Relaxed structures from a DFT study of the etch step (*O)SiF3 + H(g) → *O• + SiHF3(g) (H• breaking the last Si-O back bond, from the Si side; once the site has reacted with 1 HF) on α-quartz SiO2(0001) with 9.7 geminal silanols per nm²

They can include metastable forms, forms that only their symmetry keeps from distorting, and reference structures, such as a clean host or a free molecule. Many lattices were held, and may come from another functional. Learned potentials proposed many of the starting structures, and made any amorphous part.

A slab (27 H, 82 O and 34 Si atoms, net moment 1 μB), relaxed in r2SCAN+rVV10 with the first 56 atoms held:
143
Lattice="12.8783 0 0 -6.4392 11.153 0 0 0 25" pbc="T T F"
O 4.898 0.035 6
H 0.004 0.703 6.009
O 0.299 1.628 6
H 8.283 2.296 6.009
O 8.578 3.221 6
H 3.683 3.89 6.009
O 3.978 4.815 6
H -0.916 5.483 6.009
O -0.621 6.408 6
H 7.363 7.076 6.009
O 7.658 8.001 6
H 2.764 8.669 6.009
O 3.058 9.595 6
H -1.836 10.263 6.009
H 6.634 0.006 6.192
H 2.035 1.599 6.192
H 10.314 3.192 6.192
H 5.714 4.786 6.192
H 1.115 6.379 6.192
H -3.484 7.972 6.192
H 4.794 9.565 6.192
O 7.541 0.274 6.441
O 2.942 1.867 6.441
O -1.658 3.46 6.441
O 6.621 5.053 6.441
O 2.022 6.647 6.441
O -2.578 8.24 6.441
O 5.701 9.833 6.441
Si 4.106 0.968 7.098
Si -0.493 2.562 7.098
Si 7.786 4.155 7.098
Si 3.187 5.748 7.098
Si -1.413 7.341 7.098
Si 6.866 8.935 7.098
Si 2.267 10.528 7.098
O 9.677 0.513 7.697
O 5.077 2.107 7.697
O 0.478 3.7 7.697
O 8.757 5.293 7.697
O 4.157 6.887 7.697
O -0.442 8.48 7.697
O -5.042 10.073 7.697
O -0.869 1.538 8.291
O 7.41 3.131 8.291
O 2.81 4.724 8.291
O -1.789 6.317 8.291
O 6.49 7.911 8.291
O 1.891 9.504 8.291
O -2.709 11.097 8.291
Si 10.744 0.739 8.89
Si 6.144 2.333 8.89
Si 1.545 3.926 8.89
Si -3.054 5.519 8.89
Si 5.225 7.113 8.89
Si 0.625 8.706 8.89
Si -3.974 10.299 8.89
O 6.651 0.912 9.451
O 10.316 4.104 9.474
O 5.707 5.698 9.496
O 1.092 7.284 9.481
O -3.521 8.872 9.476
O 4.787 10.48 9.501
O 2.057 2.539 9.555
O 10.055 1.58 10.088
O 5.477 3.16 10.112
O 0.815 4.754 10.063
O 9.133 6.359 10.099
O 4.504 7.948 10.068
O -0.042 9.549 10.097
O -4.651 11.145 10.085
Si 1.743 1.466 10.737
Si 10.033 3.076 10.688
Si 5.416 4.662 10.699
Si 0.761 6.239 10.667
Si -3.803 7.86 10.704
Si 4.467 9.434 10.696
Si -0.082 11.053 10.671
O 4.9 0.151 11.306
O 0.269 1.703 11.345
O 8.566 3.32 11.325
O 3.947 4.871 11.344
O -0.71 6.449 11.295
O 2.998 9.695 11.326
O 7.65 8.097 11.421
O 7.452 0.169 11.834
O -1.729 3.308 11.828
O 1.868 6.437 11.825
O -2.649 8.124 11.808
O 2.839 1.604 11.933
O 6.533 4.891 11.852
O 5.544 9.599 11.877
Si 3.212 5.811 12.436
Si -1.358 7.397 12.433
Si 4.15 0.89 12.528
Si -0.424 2.616 12.485
Si 7.864 4.218 12.465
Si 6.895 9.014 12.542
Si 2.334 10.634 12.461
O 4.214 6.99 12.879
O -0.233 8.457 12.896
O 9.805 0.595 12.986
O 0.638 3.734 12.966
O 8.904 5.295 13.048
O -5.146 10.277 13.032
O 5.142 2.019 13.169
H -4.264 10.297 13.444
O 7.414 3.268 13.712
O -2.673 10.986 13.703
O -0.869 1.777 13.782
O 2.841 4.963 13.777
O -1.802 6.592 13.752
O 6.471 8.041 13.795
O 1.872 9.792 13.765
H -1.955 10.487 14.144
Si 5.103 7.288 14.206
Si 0.608 8.88 14.21
Si 10.749 0.907 14.285
Si 6.194 2.423 14.302
Si 1.534 4.109 14.26
Si -3.011 5.667 14.314
H 4.84 5.238 14.948
O 5.551 5.892 14.921
O 2.053 2.778 15.013
O -2.19 4.446 14.985
O 1.317 7.675 15.02
H 0.933 6.777 15.148
H 8.185 6.893 15.109
O -0.464 9.764 15.075
H 4.483 9.89 15.125
O 4.87 10.785 15.053
O 6.864 1.186 15.178
H 10.295 3.568 15.189
H -0.324 4.861 15.244
O 0.629 5.084 15.213
H 3.24 8.023 15.202
O 4.197 8.219 15.195
O 9.889 1.914 15.268
H 2.945 2.768 15.372
O 8.969 6.429 15.422
H 8.976 1.659 15.454
O 5.371 3.157 15.513
H -0.127 10.585 15.468
H 5.879 3.751 16.082

A slab (27 H, 82 O and 34 Si atoms, net moment 1 μB), relaxed in r2SCAN+rVV10 with the first 56 atoms held:
143
Lattice="12.8783 0 0 -6.4392 11.153 0 0 0 25" pbc="T T F"
O 4.898 0.035 6
H 0.004 0.703 6.009
O 0.299 1.628 6
H 8.283 2.296 6.009
O 8.578 3.221 6
H 3.683 3.89 6.009
O 3.978 4.815 6
H -0.916 5.483 6.009
O -0.621 6.408 6
H 7.363 7.076 6.009
O 7.658 8.001 6
H 2.764 8.669 6.009
O 3.058 9.595 6
H -1.836 10.263 6.009
H 6.634 0.006 6.192
H 2.035 1.599 6.192
H 10.314 3.192 6.192
H 5.714 4.786 6.192
H 1.115 6.379 6.192
H -3.484 7.972 6.192
H 4.794 9.565 6.192
O 7.541 0.274 6.441
O 2.942 1.867 6.441
O -1.658 3.46 6.441
O 6.621 5.053 6.441
O 2.022 6.647 6.441
O -2.578 8.24 6.441
O 5.701 9.833 6.441
Si 4.106 0.968 7.098
Si -0.493 2.562 7.098
Si 7.786 4.155 7.098
Si 3.187 5.748 7.098
Si -1.413 7.341 7.098
Si 6.866 8.935 7.098
Si 2.267 10.528 7.098
O 9.677 0.513 7.697
O 5.077 2.107 7.697
O 0.478 3.7 7.697
O 8.757 5.293 7.697
O 4.157 6.887 7.697
O -0.442 8.48 7.697
O -5.042 10.073 7.697
O -0.869 1.538 8.291
O 7.41 3.131 8.291
O 2.81 4.724 8.291
O -1.789 6.317 8.291
O 6.49 7.911 8.291
O 1.891 9.504 8.291
O -2.709 11.097 8.291
Si 10.744 0.739 8.89
Si 6.144 2.333 8.89
Si 1.545 3.926 8.89
Si -3.054 5.519 8.89
Si 5.225 7.113 8.89
Si 0.625 8.706 8.89
Si -3.974 10.299 8.89
O 6.635 0.911 9.469
O 2.046 2.525 9.528
O 10.298 4.103 9.49
O 5.696 5.688 9.476
O 1.088 7.287 9.496
O -3.491 8.879 9.466
O 4.789 10.469 9.466
O 10.057 1.571 10.091
O 5.477 3.158 10.11
O 0.856 4.762 10.088
O 9.135 6.369 10.092
O 4.528 7.942 10.088
O -0.057 9.539 10.091
O -4.658 11.136 10.089
Si 1.738 1.466 10.717
Si 10.01 3.065 10.697
Si 5.428 4.662 10.694
Si 0.819 6.249 10.705
Si -3.76 7.87 10.698
Si 4.484 9.443 10.678
Si -0.107 11.036 10.675
O 4.852 0.105 11.282
O 0.268 1.699 11.34
O 8.547 3.279 11.346
O 3.015 9.692 11.307
O 3.972 4.854 11.367
O -0.625 6.432 11.403
O 7.697 8.161 11.407
O 7.429 0.117 11.842
O -1.742 3.292 11.833
O 6.564 4.917 11.815
O 1.969 6.483 11.821
O -2.593 8.107 11.786
O 5.592 9.666 11.823
O 2.84 1.626 11.904
Si 2.333 10.612 12.45
Si 4.136 0.883 12.498
Si -0.434 2.611 12.477
Si 7.853 4.209 12.475
Si 3.271 5.8 12.476
Si -1.338 7.395 12.492
Si 6.926 9.064 12.507
O 9.811 0.583 12.951
O 0.631 3.72 12.971
O 8.932 5.277 13.006
O 4.336 6.891 12.986
O -0.25 8.484 12.983
O -4.955 10.261 12.986
O 5.181 1.906 13.181
O 7.362 3.331 13.738
O -0.843 1.737 13.773
O 2.813 4.947 13.78
O -1.838 6.617 13.811
O 6.484 8.196 13.794
O 1.941 9.736 13.753
H -5.165 10.662 13.836
O -2.614 11.069 13.807
Si 10.752 0.863 14.252
Si 1.515 4.12 14.265
Si -3.02 5.616 14.305
Si 5.258 7.261 14.275
Si 0.663 8.884 14.258
Si 6.175 2.435 14.355
O -2.134 4.368 14.864
H -1.188 9.95 14.889
O 4.978 10.72 14.92
O 2.201 2.848 15.034
O 6.019 6.007 14.956
O 6.977 1.278 15.148
H 10.335 3.521 15.144
O 1.354 7.665 15.063
H 4.553 9.866 15.13
H -0.38 4.829 15.196
H 5.606 5.149 15.175
H 0.927 6.799 15.227
O -0.274 9.85 15.203
H 6.64 0.364 15.278
H 8.929 1.629 15.321
O 9.888 1.803 15.279
H 4.307 3.21 15.316
O 5.261 3.39 15.322
O 0.583 5.023 15.252
H 7.975 6.27 15.317
H 3.353 7.902 15.283
O 4.306 8.104 15.305
O 8.937 6.274 15.449
H 1.645 2.317 15.61
